DFT results

Ca on Hf's site next to Sn on Hf's site in monoclinic HfO2 (P21/c) (charge -1, spin 1/2, about C1 symmetry, nucleus: O with 1 Sn at 2.00 Å, 1 Hf at 2.09 Å, 1 O at 2.16 Å and 1 Ca at 2.44 Å, with the most spin) was studied in r2SCAN on HSE06 geometries (remark: this charge is never the stable one; in a test radical the isotropic part was over 25% off the all-electron value), where its ¹⁷O A<sub>iso</sub> equals -71.2 MHz and its A<sub>dip</sub>(¹⁷O) (A∥ = A<sub>iso</sub> + 2A_dip) equals -75.4 MHz.